DFT results

At the r2SCAN level, Gd5O4(SeO3)2Cl3 in C2/m shows a computed energy gap of 4.0 eV.
At the r2SCAN level, HfTiRh2 in P4/mmm shows an atomic volume of 16 A^3/atom.
At the r2SCAN level, AuCu2Hf3 in P4mm shows a saturation magnetic polarisation Js of 0.035 T and a DOS spin polarization at EF of 13 %.
At the r²SCAN+rVV10 level, Ni2SbTe in P-3m1 shows a real part of the dielectric function at 633 nm of -6.8 and an absorptive part ε2 of the complex permittivity for 633 nm light of 14.